DFT results

According to r2SCAN, SrNi2As2 (space group I4/mmm) has a magnetization M of 0.00 μB per atom.
According to r2SCAN, CdZrN2 (cadmium zirconium nitride) (space group #156) has a magnetization M of 0.00 μB per atom.
According to r2SCAN, Li2Pt intermetallic (space group #191) has a magnetization M of 0.00 μB per atom.
At the r2SCAN+rVV10 level, Mo3S3Br (space group #148) shows a magnetization M of 0.00 μB per atom.
At the HSE06 level, potassium metatitanate (space group #63) shows a magnetization M of 0.00 μB per atom.
According to r2SCAN+D4, wolframite-type scandium tantalate (space group #13) has a magnetization M of 0.00 μB per atom.
At the r2SCAN level, Sc4SiSe3 (space group #139) shows a magnetization M of 0.00 μB per atom.
According to r2SCAN+U, NaV(HPO4)(PO4) (space group Pc) has a magnetization M of 0.08 μB per atom.
According to r2SCAN+rVV10, iron monoboride (space group #63) has a magnetization M of 0.95 μB per atom. As measured, FeB (Pnma) has a saturation moment per atom of 0.56 μB (extrapolated to 0 K).
According to r2SCAN+U, Na2Mn3O7 (sodium manganese oxide) (space group #2) (remark: the magnetic order is undecided) has a magnetization M of 0.75 μB per atom.
According to r2SCAN+U, DyCrTeO6 (space group #163) (remark: 4f moments left out) has a magnetization M of 0.00 μB per atom.
At the r2SCAN level, tetraindium triselenide (space group #58) shows a magnetization M of 0.00 μB per atom.